The (201) surface of Th2Ru2In (P4/mbm) was studied in RPBE, where its adsorption energy of N by RPBE equals -0.47 eV.

Within RPBE, a (10-10)-oriented surface of HoRu3B2 (P6/mmm) is found to have an adsorption energy of N by RPBE of -1.27 eV.

Within RPBE, a (001)-oriented surface of DyZrSb (I4/mmm) is found to have an adsorption energy of N by RPBE of 0.34 eV.

The (111) surface of CaDyNi4 (F-43m) was studied in RPBE, where its adsorption energy of N by RPBE equals -0.91 eV.

Within RPBE, the (001) surface of Rh4Ir2P (P4/mmm) is found to have an adsorption energy of N by RPBE of 0.70 eV.

Within RPBE, a (103)-oriented surface of UIr2Si2 (I4/mmm) is found to have an adsorption energy of N by RPBE of -1.44 eV, an adsorption energy of O by RPBE of -1.76 eV and an adsorption energy of N less that of O by RPBE of 0.32 eV.

Within RPBE, the (101) surface of CeNiGa (Pnma) is found to have an adsorption energy of N by RPBE of -1.37 eV.

The (101) surface of BaSi (Pnma) was studied in RPBE, where its adsorption energy of N by RPBE equals -0.97 eV.

A (010)-oriented surface of TbNiGa2 (Cmcm) was studied in RPBE, where its adsorption energy of N by RPBE equals -0.53 eV.

Within RPBE, a (001)-oriented surface of Mn3Fe6Ga3Ge2 (Amm2) is found to have an adsorption energy of N by RPBE of -0.18 eV, an adsorption energy of O by RPBE of 0.09 eV and an adsorption energy of N less that of O by RPBE of -0.26 eV.

Within RPBE, a (010)-oriented surface of Sr2Ir5B4 (Fmmm) is found to have an adsorption energy of N by RPBE of -0.83 eV.

A (0001)-oriented surface of Mo2Ni3Si (P63/mmc) was studied in RPBE, where its adsorption energy of N by RPBE equals -0.60 eV, its adsorption energy of O by RPBE equals -0.74 eV and its adsorption energy of N less that of O by RPBE equals 0.13 eV.